| crystal | symmetry | theory | remark | result |
|---|---|---|---|---|
| ZrOTe | P4/nmm | HSE06 + spin-orbit coupling | - | n<sub>i</sub>(600 K) 5.6e+15 per cm³; n<sub>i</sub>(900 K) 3.5e+17 per cm³ |
| hexagonal LiNdGe | P-62m, No. 189 | r²SCAN + spin-orbit coupling | The undoped crystal's own electrons and holes change the coefficient by 10 μV/K or more up to 10²⁰ per cm³ at 300 K, up to 10²⁰ at 600 K and up to 10²¹ at 900 K, and the second set's often at heavier doping and lower temperature too. Those values, of which some even have their sign reversed, hang on the overlap, and on giving electrons and holes the same relaxation time. r2SCAN can close a real gap. In the DFT code and without spin-orbit coupling, HSE06 gives these bands no gap | n<sub>i</sub>(300 K) 1.2e+19 per cm³; n<sub>i</sub>(600 K) 4.4e+19 per cm³; n<sub>i</sub>(900 K) 1e+20 per cm³ |
| triclinic BaAu<sub>2</sub>SnSe<sub>3</sub>S | P1, No. 1 | r²SCAN + spin-orbit coupling | The undoped crystal's own electrons and holes change the coefficient by 10 μV/K or more up to 10¹⁸ per cm³ at 900 K, and the second set's often at heavier doping and lower temperature too. Those values hang on the gap, and on giving electrons and holes the same relaxation time. r2SCAN usually makes a gap too narrow. HSE06 gives these bands a gap of 1.29 eV | n<sub>i</sub>(600 K) 7.3e+15 per cm³; n<sub>i</sub>(900 K) 3.2e+17 per cm³ |
| Ba4BiSbO | I4mm | r²SCAN + spin-orbit coupling | The undoped crystal's own electrons and holes change the coefficient by 10 μV/K or more up to 10¹⁹ per cm³ at 900 K, and the second set's often at heavier doping and lower temperature too. Those values hang on the gap, and on giving electrons and holes the same relaxation time. r2SCAN usually makes a gap too narrow. HSE06 gives these bands a gap of 0.70 eV | n<sub>i</sub>(300 K) 1.1e+14 per cm³; n<sub>i</sub>(600 K) 7.7e+16 per cm³; n<sub>i</sub>(900 K) 1e+18 per cm³ |